Calculated properties

At the r2SCAN+rVV10 level, polar orthorhombic (Pca21) ZrO2 with La on 12.5% of the cation sites and compensating vacancies on 3.12% of the O sites, with the dopants filling adjacent cation planes in turn, normal to the polar phase's a axis (stress-free, Zr28La4O62 cell) (remark: a more distorted form of the stress-free polar phase is lower) shows a La effective coordination number of 7.3, a mean bond length around La of 2.446 angstrom, a Zr effective coordination number of 6.4, a mean bond length around Zr of 2.140 angstrom, an O effective coordination number of 3.2 and a mean bond length around O of 2.153 angstrom.